DFT results

Calculations on a free-standing (001) film of 13 cation layers cut from rutile (P42/mnm) GeO2 (bare) with LDA on r2SCAN+rVV10 geometries (remark: not checked against measurements) yield a surface energy (mean of both faces) of 2.51 J/m², an energy relative to the bulk rutile (P42/mnm) phase of 468.0 meV per cation and a magnitude of the difference between its faces' vacuum levels of 0.00 eV. With r2SCAN+rVV10 on rescaled PBEsol geometries, we obtain for a (332)-oriented titanium nitride surface (Fm3̄m) (unreconstructed, vicinal to N-ended (111), second lowest-energy edge termination in PBEsol at midway chemical potentials, whose least coordinated atom is N with 2 neighbours, with 0.33 more N atoms per period than the crystal and its terraces would have) (remark: not checked against measurements; a single point with large forces left, so relaxing it would change the energy; may include a rearrangement that the flat terrace's cell can't make) a surface energy (chemical potentials midway between the pure elements' limits) of 4.32 J/m². Calculations on a freestanding (110)-oriented Hf₀.₅Zr₀.₅O₂ thin film 8 cation layers thick, cut from the ferroelectric orthorhombic Pca2_1 phase (polar axis c, Hf and Zr in alternate planes, with 1 NH3 taken up on each face per 37 Å² cell) with PBEsol on r2SCAN+rVV10 geometries (remark: not checked against measurements) yield a surface energy (mean of both faces, relative to the crystal and free NH3 at 0 K) of 0.98 J/m², an energy relative to the bulk monoclinic (P21/c) phase and free NH3 at 0 K of 337.3 meV per cation, an energy of the crystal that it was cut from relative to the bulk monoclinic (P21/c) phase of 55.8 meV per cation and an energy change from the bare film (per NH3 taken up, negative if favorable) of -1.404 eV. Calculations on an unsupported slab model of β-Ga₂O₃(010) built from 10 cation layers of the C2/m crystal (indexed on a 12.2 × 3.0 × 5.8 Å cell, with 7 H2O taken up on each face per 69 Å² cell) with r2SCAN on r2SCAN+rVV10 geometries (remark: the same calculation in r2SCAN+rVV10 missed its lab check) yield a surface energy (mean of both faces, relative to the crystal and free H2O at 0 K) of -0.50 J/m² and an energy change from the bare film (per H2O taken up, negative if favorable) of -1.247 eV. With r2SCAN on r2SCAN+rVV10 geometries, we obtain for a freestanding (001)-oriented HfO₂ thin film 12 cation layers thick, cut from the ferroelectric orthorhombic Pca2_1 phase (polar axis c, 1×2 cell, with 1 × (O²⁻ added on the positive face and O²⁻ taken off on the negative face) per 52 Å² cell) (remark: not checked against measurements) a surface energy (mean of both faces) of 2.07 J/m², an energy relative to the bulk monoclinic (P21/c) phase of 343.6 meV per cation, an energy of the crystal that it was cut from relative to the bulk monoclinic (P21/c) phase of 61.7 meV per cation and a vacuum level at the polarization's positive face minus that at its negative face of 0.03 eV. With rev-vdW-DF2, we obtain for a (011)-oriented Rh₂Si surface (Pnma) (outer planes as cut: Rh2/Rh2/Si2/Si2 at depths of 0.0/0.9/1.1/2.1 Å, axes: 5.5 × 3.9 × 7.4 Å) (remark: not checked against measurements) a surface energy of 2.53 J/m². With r2SCAN on r2SCAN+rVV10 geometries, we obtain for a freestanding (101)-oriented ZrO₂ thin film 12 cation layers thick, cut from the ferroelectric orthorhombic Pca2_1 phase (polar axis c, with 3 H2O taken up on each face and 1 × (H⁺ taken off on the positive face and H⁺ added on the negative face) per 37 Å² cell) (remark: not checked against measurements) a surface energy (mean of both faces, relative to the crystal and free H2O at 0 K) of -0.15 J/m², an energy relative to the bulk monoclinic (P21/c) phase and free H2O at 0 K of 21.5 meV per cation and an energy of the crystal that it was cut from relative to the bulk monoclinic (P21/c) phase of 50.0 meV per cation. With LDA on r2SCAN+rVV10 geometries, we obtain for a freestanding anatase (I41/amd) TiO₂ (112) slab with 6 cation layers (with 1 × (O replaced by NH) on each face per 29 Å² cell) (remark: not checked against measurements) a surface energy (mean of both faces, relative to the crystal and free NH3 and H2O at 0 K) of 1.64 J/m² and an energy change from the bare film (per O replaced by NH, taking up NH3 and giving off H2O, negative if favorable) of 1.006 eV. Calculations on a freestanding GaN thin film with (101̄0) orientation and 8 cation layers derived from the wurtzite structure (P63mc) (bare) with one-shot HSE06 on r2SCAN+rVV10 orbitals and geometries (remark: not checked against measurements) yield a surface energy (mean of both faces) of 1.79 J/m² and an energy relative to the bulk wurtzite (P63mc) phase of 230.9 meV per cation. With rev-vdW-DF2, we obtain for a (101̄0)-oriented tantalum disilicide surface (P6₄22) (outer planes as cut: Si2/Ta/Si2/Si at depths of 0.0/0.7/1.3/2.0 Å) (remark: not checked against measurements) a surface energy (at mid-range chemical potentials) of 2.41 J/m², a surface energy (Si-poor limit) of 2.48 J/m² and a surface energy (Si-rich limit) of 2.34 J/m². Calculations on a (011)-oriented zirconium disilicide surface (Cmcm) (outer planes as cut: Si2/Zr/Si/Si at depths of 0.0/0.5/0.7/1.1 Å, axes: 3.7 × 14.8 × 3.7 Å) with rev-vdW-DF2 (remark: not checked against measurements; the surface reconstructs far from this termination) yield a surface energy (at mid-range chemical potentials) of 1.73 J/m², a surface energy (Si-poor limit) of 1.75 J/m² and a surface energy (Si-rich limit) of 1.72 J/m². Calculations on the (001) surface of Ni2Si (Pnma) (outer planes as cut: Ni/Si/Ni/Ni at depths of 0.0/0.4/1.0/1.7 Å, axes: 5.0 × 3.7 × 7.0 Å) with rev-vdW-DF2 (remark: not checked against measurements) yield a surface energy of 2.26 J/m².